- a-In–Ga–Zn–O with cation ratio In:Ga:Zn = 3:1:1, Zn atom (bonded to 4 O at 1.88 to 2.05 Å), pristine, quenched model 7: r2SCAN with semicore states (remark: such values missed their lab check; a learned potential made the glass) electric quadrupole interaction constant C_Q(⁶⁷Zn) 33.4 MHz
- a-In–Ga–Zn–O with cation ratio In:Ga:Zn = 1:2:1, Zn atom (bonded to 4 O; 2.82 Å from the defect) at an O vacancy holding two H (charge 0; as two H on metals; the missing O was bonded to 2 Ga and 1 Zn; nearest metals Zn at 1.7 Å, Ga at 1.9 Å, Ga at 2.1 Å, Ga at 3.1 Å and Zn at 3.3 Å): r²SCAN (remark: such values missed their lab check; a learned potential made the glass) electric quadrupole interaction constant C_Q(⁶⁷Zn) 18.7 MHz, asymmetry parameter of the nuclear quadrupole interaction 0.89
- amorphous gallium-zinc oxide (1:1 Ga:Zn), Zn atom (bonded to 4 O; 2.52 Å from the defect) at interstitial H (charge -1; as a hydroxyl; nearest metals Zn at 2.5 Å, Ga at 2.6 Å, Ga at 2.6 Å, Zn at 2.7 Å and Zn at 2.9 Å): HSE06 on r2SCAN geometries (remark: such values missed their lab check; a learned potential made the glass; metals trap two of the electrons) electric quadrupole interaction constant C_Q(⁶⁷Zn) 18.6 MHz
- a-In–Ga–Zn–O with cation ratio In:Ga:Zn = 1:1:2, Zn atom (bonded to 4 O; 3.79 Å from the defect) at an O vacancy (charge +2; the missing O was bonded to 4 Zn; nearest metals Zn at 2.2 Å, Zn at 2.5 Å, Zn at 2.6 Å, Ga at 3.3 Å and Ga at 3.6 Å): HSE06 on r2SCAN geometries (remark: such values missed their lab check; a learned potential made the glass) electric quadrupole interaction constant C_Q(⁶⁷Zn) 22.1 MHz
- amorphous In-Zn oxide (In:Zn = 1:2), Zn atom (bonded to 4 O; 3.39 Å from the defect) at interstitial H (charge -1; as H on metal; nearest metals Zn at 1.6 Å, In at 2.2 Å, Zn at 2.4 Å, Zn at 3.1 Å and In at 3.3 Å): r²SCAN (remark: such values missed their lab check; a learned potential made the glass; usually not the lowest form at this charge) electric quadrupole interaction constant C_Q(⁶⁷Zn) 18.0 MHz, asymmetry parameter of the nuclear quadrupole interaction 0.66
- amorphous gallium-zinc oxide (1:2 Ga:Zn), Zn atom (bonded to 2 O and 2 H; to 3 O without the defect; 1.55 Å from the defect) at an O vacancy holding two H (charge 0; as two H on metals; the missing O was bonded to 4 Zn; nearest metals Zn at 1.6 Å, Zn at 1.8 Å, Zn at 2.3 Å, Zn at 2.6 Å and Zn at 3.4 Å): HSE06 on r2SCAN geometries (remark: such values missed their lab check; a learned potential made the glass; the sign means little, as η is near 1) electric quadrupole interaction constant C_Q(⁶⁷Zn) 15.5 MHz
- amorphous In-Ga-Zn oxide (In:Ga:Zn = 1:4:1), Zn atom (bonded to 4 O; 3.77 Å from the defect) at an O vacancy (charge 0; the missing O was bonded to 1 In and 2 Ga; nearest metals Ga at 1.8 Å, In at 1.8 Å, Ga at 2.6 Å, Ga at 3.3 Å and Ga at 3.3 Å): HSE06 on r2SCAN geometries (remark: such values missed their lab check; a learned potential made the glass) electric quadrupole interaction constant C_Q(⁶⁷Zn) 26.7 MHz
- amorphous Ga-Zn oxide (Ga:Zn = 2:1), Zn atom (bonded to 5 O; to 6 O without the defect; 3.01 Å from the defect) at an O vacancy holding two H (charge 0; as two H on metals; the missing O was bonded to 2 Ga and 2 Zn; nearest metals Ga at 2.2 Å, Ga at 2.4 Å, Zn at 2.5 Å, Zn at 2.6 Å and Ga at 3.6 Å): r²SCAN (remark: such values missed their lab check; a learned potential made the glass) electric quadrupole interaction constant C_Q(⁶⁷Zn) 21.0 MHz, asymmetry parameter of the nuclear quadrupole interaction 0.56
- amorphous InGaZnO4 quenched at 3 K/ps, Zn atom (neighbours O at 1.90, 1.94, 1.98 and 2.06 Å; nearest metal Ga at 2.74 Å; 2.34 Å from the defect) at interstitial H (charge +1; as a hydroxyl; nearest metals Zn at 2.3 Å, Zn at 2.4 Å, Zn at 2.5 Å, Ga at 2.6 Å and In at 2.9 Å): r²SCAN (remark: such values missed their lab check; a learned potential made the glass; includes a lasting rearrangement of the glass) electric quadrupole interaction constant C_Q(⁶⁷Zn) 22.6 MHz, asymmetry parameter of the nuclear quadrupole interaction 0.68
- amorphous indium-zinc oxide (1:3 In:Zn), Zn atom (neighbours O at 1.95, 1.99, 2.04 and 2.07 Å; nearest metal Zn at 2.81 Å; 2.44 Å from the defect) at interstitial H (charge +1; as a hydroxyl; nearest metals Zn at 2.4 Å, Zn at 2.4 Å, Zn at 2.5 Å, Zn at 2.5 Å and In at 3.0 Å): HSE06 on r2SCAN geometries (remark: such values missed their lab check; a learned potential made the glass; includes a lasting rearrangement of the glass) electric quadrupole interaction constant C_Q(⁶⁷Zn) -17.6 MHz, asymmetry parameter of the nuclear quadrupole interaction 0.86
- amorphous gallium-zinc oxide (1:5 Ga:Zn), Zn atom (bonded to 4 O at 1.92 to 2.13 Å), pristine, quenched model 5: r2SCAN with semicore states (remark: such values missed their lab check; a learned potential made the glass) electric quadrupole interaction constant C_Q(⁶⁷Zn) 29.7 MHz
- amorphous In-Ga-Zn oxide (In:Ga:Zn = 2:1:2), Zn atom (bonded to 4 O at 1.94 to 2.09 Å), defect-free, quenched sample 5: LAK on r2SCAN geometries (remark: such values missed their lab check; a learned potential made the glass) electric quadrupole interaction constant C_Q(⁶⁷Zn) 19.6 MHz
- amorphous gallium-zinc oxide (5:1 Ga:Zn), Zn atom (bonded to 4 O and 1 H; to 4 O without the defect; 1.74 Å from the defect) at interstitial H (charge -1; as H on metal; nearest metals Ga at 1.7 Å, Zn at 1.7 Å, Ga at 3.0 Å, Ga at 3.1 Å and Ga at 3.2 Å): LAK on r2SCAN geometries (remark: such values missed their lab check; a learned potential made the glass; usually not the lowest form at this charge; includes a lasting rearrangement of the glass) electric quadrupole interaction constant C_Q(⁶⁷Zn) -17.1 MHz
- amorphous indium-zinc oxide (1:5 In:Zn), Zn atom (bonded to 4 O; 2.94 Å from the defect) at interstitial H (charge +1; as a hydroxyl; nearest metals Zn at 2.3 Å, Zn at 2.4 Å, Zn at 2.6 Å, Zn at 2.7 Å and Zn at 2.8 Å): LAK on r2SCAN geometries (remark: such values missed their lab check; a learned potential made the glass; includes a lasting rearrangement of the glass) electric quadrupole interaction constant C_Q(⁶⁷Zn) 30.6 MHz
- amorphous indium-zinc oxide (2:1 In:Zn), Zn atom (with a share of the trapped electrons; neighbours O at 1.94, 1.94 and 2.29 Å; nearest metal In at 2.72 Å; 2.82 Å from the defect) at an O vacancy holding one H (charge -1; as H on metal; the missing O was bonded to 4 In; nearest metals In at 1.7 Å, In at 2.4 Å, In at 2.5 Å, In at 2.5 Å and Zn at 2.8 Å): r²SCAN (remark: such values missed their lab check; a learned potential made the glass; it may ionize in a larger cell; metals trap two of the electrons, and in HSE06 such forms are almost never as stable as charge +1; includes a lasting rearrangement of the glass) electric quadrupole interaction constant C_Q(⁶⁷Zn) 29.0 MHz, asymmetry parameter of the nuclear quadrupole interaction 0.18
- amorphous In-Ga-Zn oxide (In:Ga:Zn = 1:3:6), Zn atom (with a share of the trapped electrons; neighbours O at 1.99, 2.03 and 2.15 Å; nearest metal Zn at 2.41 Å; 2.61 Å from the defect) at interstitial H (charge -1; as a hydroxyl; nearest metals Zn at 2.6 Å, Zn at 2.6 Å, Zn at 2.6 Å, Ga at 2.6 Å and Zn at 2.8 Å): r²SCAN (remark: such values missed their lab check; a learned potential made the glass; it may ionize in a larger cell; metals trap two of the electrons, and in HSE06 such forms are almost never as stable as charge +1; includes a lasting rearrangement of the glass) electric quadrupole interaction constant C_Q(⁶⁷Zn) 23.2 MHz, asymmetry parameter of the nuclear quadrupole interaction 0.53
- a-In–Ga–Zn–O with cation ratio In:Ga:Zn = 5:1:6, Zn atom (bonded to 4 O; 3.81 Å from the defect) at interstitial H (charge -1; as a hydroxyl; nearest metals In at 2.7 Å, Zn at 2.7 Å, Ga at 2.8 Å, Zn at 2.8 Å and Zn at 3.3 Å): HSE06 on r2SCAN geometries (remark: such values missed their lab check; a learned potential made the glass; it may ionize in a larger cell; metals trap two of the electrons, and in HSE06 such forms are almost never as stable as charge +1) electric quadrupole interaction constant C_Q(⁶⁷Zn) 16.3 MHz
- a-In–Ga–Zn–O with cation ratio In:Ga:Zn = 5:1:3, Zn atom (bonded to 5 O at 1.98 to 2.10 Å), pristine, quenched model 6: LAK on r2SCAN geometries (remark: such values missed their lab check; a learned potential made the glass; the sign means little, as η is near 1) electric quadrupole interaction constant C_Q(⁶⁷Zn) -12.3 MHz
- amorphous indium-zinc oxide (1:1 In:Zn), Zn atom (bonded to 4 O; 3.58 Å from the defect) at an O vacancy holding one H (charge +1; as H on metal; the missing O was bonded to 1 In and 2 Zn; nearest metals Zn at 1.7 Å, Zn at 1.9 Å, In at 2.2 Å, Zn at 3.3 Å and Zn at 3.5 Å): HSE06 on r2SCAN geometries (remark: such values missed their lab check; a learned potential made the glass) electric quadrupole interaction constant C_Q(⁶⁷Zn) 23.6 MHz
- a-In–Ga–Zn–O with cation ratio In:Ga:Zn = 2:1:3, Zn atom (bonded to 4 O; 2.48 Å from the defect) at interstitial H (charge -1; as H on metal; nearest metals Zn at 1.6 Å, Zn at 1.7 Å, Ga at 2.5 Å, Zn at 2.5 Å and Ga at 3.0 Å): HSE06 on r2SCAN geometries (remark: such values missed their lab check; a learned potential made the glass; usually not the lowest form at this charge) electric quadrupole interaction constant C_Q(⁶⁷Zn) 27.0 MHz
- amorphous In-Ga-Zn oxide (In:Ga:Zn = 4:1:1), Zn atom (neighbours O at 1.92, 1.97, 2.02 and 2.03 Å; nearest metal In at 2.91 Å; 1.92 Å from the defect) at an O vacancy (charge +2; the missing O was bonded to 2 In and 1 Zn; nearest metals Zn at 1.9 Å, In at 1.9 Å, In at 2.3 Å, In at 3.1 Å and In at 3.2 Å): HSE06 on r2SCAN geometries (remark: such values missed their lab check; a learned potential made the glass) electric quadrupole interaction constant C_Q(⁶⁷Zn) -22.2 MHz, asymmetry parameter of the nuclear quadrupole interaction 0.43
- a-In–Ga–Zn–O with cation ratio In:Ga:Zn = 1:3:2, Zn atom (bonded to 4 O; 3.31 Å from the defect) at an O vacancy (charge 0; the missing O was bonded to 1 In and 2 Ga; nearest metals Ga at 1.8 Å, In at 1.8 Å, Ga at 2.8 Å, Ga at 3.3 Å and Zn at 3.3 Å): r²SCAN (remark: such values missed their lab check; a learned potential made the glass) electric quadrupole interaction constant C_Q(⁶⁷Zn) 22.7 MHz, asymmetry parameter of the nuclear quadrupole interaction 0.29